First-principles data

formula	symmetry	system	functional	result
γ-TiCu	P4/nmm	-2.4% biaxial strain in the (100) plane	DFT-PBEsol	density of states within about 0.2 eV of the Fermi energy 0.602 states/eV per atom; average band velocity magnitude at E_F 3.869 10⁵ m/s; E(ε) − E(0) 9.639 meV/atom; average in-plane normal stress (+ tensile, − compressive) -4.664 GPa
NiCu3Mg2	P-3m1	on the lattice of NiCu3Al2	rev-vdW-DF2	density of states within about 0.2 eV of the Fermi energy 0.482 states/eV per atom
Ta2Se3	P21/m	-	WC	density of states within about 0.2 eV of the Fermi energy 0.431 states/eV per atom
Zr2PdPt3Al2	P3m1	-	HISS	density of states within about 0.2 eV of the Fermi energy 0.392 states/eV per atom